GaAl2P3 [P3m1] by PBEsol → theoretical largest eigenvalue gap in the neighborhood of the Fermi level 1.426 eV, theoretical ε(lowest unoccupied) − ε(highest occupied) 1.426 eV